The 121Sb Mössbauer spectrum of CaHfSb2 (space group R3m) was studied in r²SCAN+rVV10, where its average Mössbauer isomer shift (IS) referenced to InSb equals 1.25 mm/s.
The 121Sb Mössbauer spectrum of Pt12InSb3 (space group Fmm2, orthorhombic) was studied in DFT-r2SCAN, where its average Mössbauer isomer shift (IS) referenced to InSb equals 0.33 mm/s.
Within DFT-r2SCAN, the 121Sb Mössbauer spectrum of Ca2NiCu3Sb4 (space group P-4m2, tetragonal) is found to have an average Mössbauer isomer shift (IS) referenced to InSb of 0.31 mm/s.
Within DFT-r2SCAN, the 121Sb Mössbauer spectrum of SbP2O7 (space group Pna21) is found to have an average Mössbauer isomer shift (IS) referenced to InSb of 0.36 mm/s.
The 121Sb Mössbauer spectrum of Mg6Sb5 (space group R-3c, rhombohedral) was studied in r²SCAN+rVV10, where its average Mössbauer isomer shift (IS) referenced to InSb equals 0.69 mm/s.
The 121Sb Mössbauer spectrum of Ca11SnSb9 (space group Iba2, orthorhombic) was studied in r²SCAN+rVV10, where its average Mössbauer isomer shift (IS) referenced to InSb equals 0.76 mm/s.
The 121Sb Mössbauer spectrum of Ti3VSb2(PO4)6 (space group R3, rhombohedral) was studied in DFT-r2SCAN, where its average Mössbauer isomer shift (IS) referenced to InSb equals -8.70 mm/s.
Within r²SCAN+rVV10, the 121Sb Mössbauer spectrum of La3Sb2P (space group Fddd, orthorhombic) is found to have an average Mössbauer isomer shift (IS) referenced to InSb of 0.99 mm/s.